According to r2SCAN+rVV10, C32CaNi7O32 (space group R3, #146) has a compression modulus of 10 GPa.

According to r2SCAN+rVV10, the Ca3MgTe4(201) surface (space group Cmmm, #65) (remark: about 0.4 eV more on a face of like energy) has an electron affinity Eea calculated with a semilocal XC functional of 2.72 eV and an ionisation potential from a semi-local functional of 4.74 eV.